compound, space group, system, method, remark, result
monoclinic ZrO2, -, "Ti–Ga defect pair (Ti_{Zr}–Ga_{Zr}), charge 0, spin 1/2, about C1 symmetry, nucleus: Ti with 7 O at 1.85 to 2.48 Å, part of the defect, 1.96 Å from the atom with the most spin", HSE06, "transition-metal guests' couplings missed their lab check; a lower, rearranged state exists; much of the isotropic part may be the PAW potential's error; the orbital term is left out, and may be large", ⁴⁷Ti Fermi contact term a_iso 4.68 MHz
4H-SiC, P63mc, "Si on C's site next to Ti on Si's site, 4H polytype, charge -1, spin 1/2, on the quasi-cubic site of C and the quasi-cubic site of Si, about Cs symmetry, nucleus: Ti with 4 C at 1.98 to 2.36 Å and 3 Si at 2.35 to 2.64 Å, part of the defect and with the most spin", PBEsol on HSE06 geometries, "transition-metal guests' couplings missed their lab check; much of the isotropic part may be the PAW potential's error; the orbital term is left out, and may be large", ⁴⁷Ti Fermi contact term a_iso 12.2 MHz
AlN, -, "Ti–Ga defect pair (Ti_{Al}–Ga_{Al}), charge 0, spin 1/2, about C1 symmetry, nucleus: Ti with 4 N at 1.96 to 2.05 Å, part of the defect and with the most spin", r2SCAN on HSE06 geometries, "transition-metal guests' couplings missed their lab check; much of the isotropic part may be the PAW potential's error; the orbital term is left out, and may be large; in a test radical the isotropic part was over 25% off the all-electron value", ⁴⁷Ti Fermi contact term a_iso 22.0 MHz
tetragonal SrTiO3, I4/mcm, "Re on Ti's site, charge +2, spin 1/2, about C1 symmetry, nucleus: Ti with 6 O at 1.89 to 2.01 Å, 3.95 Å from the atom with the most spin", HSE06, hardly checked against measurements for such a metal; some of the distortion may be the host's own, "⁴⁷Ti Fermi contact term a_iso 1.17 MHz; axial component of the ⁴⁷Ti hyperfine tensor, (A∥ − a_iso)/2 0.18 MHz"